First-principles data

tetragonal Mg2Cd2ZnSe5 (No. 119) / GGA-PBEsol / lowest optical phonon at the zone centre (negative if imaginary): 36.40 cm⁻¹
trigonal Rh3P3I5Cl (No. 157) / r2SCAN+D3(BJ) / lowest optical phonon at the zone centre (negative if imaginary): 43.41 cm⁻¹
Mg3CdS4 (P-43m), -0.75% uniaxial strain along [001] / GGA-PBEsol / lowest optical phonon at the zone centre (negative if imaginary): 78.36 cm⁻¹ / mean lattice thermal conductivity at 300 K: 10.25 W/(m K) / lattice thermal conductivity across the c axis at 300 K: 10.27 W/(m K) / lattice thermal conductivity along the c axis at 300 K: 10.21 W/(m K) / mean lattice thermal conductivity at 300 K with a single isotope of each element: 10.54 W/(m K)
rhombohedral SiSTe (No. 166), +1.5% (0001) biaxial strain / rev-vdW-DF2 / lowest optical phonon at the zone centre (negative if imaginary): 26.69 cm⁻¹
monoclinic Ga4Al2N4SbP (No. 8), +1.5% (100) biaxial strain / PET-OMat-S (machine-learned potential) / lowest optical phonon at the zone centre (negative if imaginary): 67.65 cm⁻¹
Ca2NbO4 (I4/mmm) / r²SCAN / lowest optical phonon at the zone centre (negative if imaginary): -53.66 cm⁻¹
monoclinic K2InBr5 (No. 5) / HSE06 / lowest optical phonon at the zone centre (negative if imaginary): 28.43 cm⁻¹
cubic Ba2AuAs (No. 225), fixed Ba2AuSb cell / GAM / lowest optical phonon at the zone centre (negative if imaginary): 42.72 cm⁻¹
tetragonal TaNi2Si2 (No. 139) / HSE12s / lowest optical phonon at the zone centre (negative if imaginary): 137.1 cm⁻¹
tetragonal HfTi4MoN6 (No. 123) / PET-OMAD-S (machine-learned potential) / lowest optical phonon at the zone centre (negative if imaginary): -109.3 cm⁻¹
cubic Ta3W5 (No. 229) / r²SCAN / lowest optical phonon at the zone centre (negative if imaginary): 144.5 cm⁻¹
ScAgS2 (R-3m) / PET-OMAD-S (machine-learned potential) / lowest optical phonon at the zone centre (negative if imaginary): 52.49 cm⁻¹
Co2LiSn (Fm-3m) / HSE12s (remark: doubtful: a missing or small moment may come from starting with too little spin, or none) / lowest optical phonon at the zone centre (negative if imaginary): 239.8 cm⁻¹
ZrSe2 (R-3m) / rVV10 / lowest optical phonon at the zone centre (negative if imaginary): 90.17 cm⁻¹
hcp Ru, +1% uniaxial deformation along [1-100] / HSE06 / lowest optical phonon at the zone centre (negative if imaginary): 210.9 cm⁻¹
hexagonal Zr3Ga (No. 194) / GGA-PBEsol / lowest optical phonon at the zone centre (negative if imaginary): 78.38 cm⁻¹
tetragonal NbAs (No. 109), -1% (110) biaxial strain / CHGNet 0.3.0 (machine-learned potential) / lowest optical phonon at the zone centre (negative if imaginary): 77.87 cm⁻¹
tetragonal B7N5P2 (No. 119), at p = 5 GPa / r²SCAN / lowest optical phonon at the zone centre (negative if imaginary): 219.3 cm⁻¹ / mean lattice thermal conductivity at 300 K: 193.1 W/(m K) / lattice thermal conductivity across the c axis at 300 K: 234.0 W/(m K) / mean lattice thermal conductivity at 300 K with a single isotope of each element: 219.2 W/(m K)
ZrAgAl (P-6m2), -1.5% uniaxial strain along [0001] / BLYP / lowest optical phonon at the zone centre (negative if imaginary): 101.8 cm⁻¹
rhombohedral CsAg2YCl6 (No. 148) / GGA-PBEsol / lowest optical phonon at the zone centre (negative if imaginary): 28.20 cm⁻¹ / mean electronic relative permittivity: 2.944 / long-wavelength refractive index (mean over directions): 1.716 / birefringence (extraordinary less ordinary index): -0.171
cubic TaAlCu4 (No. 216) / GGA-PBEsol / lowest optical phonon at the zone centre (negative if imaginary): 66.03 cm⁻¹
NaBiF6 (P312) / r²SCAN / lowest optical phonon at the zone centre (negative if imaginary): 73.72 cm⁻¹
hexagonal AuZn5 (No. 189) / r²SCAN / lowest optical phonon at the zone centre (negative if imaginary): 86.11 cm⁻¹
tetragonal ZrAgGa2 (No. 123), at p = 6 GPa / GGA-PBEsol / lowest optical phonon at the zone centre (negative if imaginary): 105.2 cm⁻¹
orthorhombic Ga4AlSb5 (No. 44), applied [001]–[010] shear of +2.25% / r²SCAN / lowest optical phonon at the zone centre (negative if imaginary): 49.95 cm⁻¹
tetragonal In5P4Sb (No. 119), -3% (001) biaxial strain / GFN1-xTB (tight binding) / lowest optical phonon at the zone centre (negative if imaginary): -28.04 cm⁻¹
Nb2Cr3Co (R-3m) / HSE03 / lowest optical phonon at the zone centre (negative if imaginary): 155.5 cm⁻¹
FeGaO3 (P63/mmc) / CHGNet 0.3.0 (machine-learned potential) (remark: not the ground state) / lowest optical phonon at the zone centre (negative if imaginary): 76.64 cm⁻¹
tetragonal In2GeTe (No. 122), +1.6% (001) biaxial strain / SG4 / lowest optical phonon at the zone centre (negative if imaginary): 35.99 cm⁻¹
tetragonal VSb2 (No. 140), -3% (110) biaxial strain / HISS / lowest optical phonon at the zone centre (negative if imaginary): 131.7 cm⁻¹
hexagonal CdWN2 (No. 186) / HSE06 / lowest optical phonon at the zone centre (negative if imaginary): 32.90 cm⁻¹
monoclinic HfMo2O8 (No. 15), +1% (001) biaxial strain / GGA-PBEsol / lowest optical phonon at the zone centre (negative if imaginary): 66.11 cm⁻¹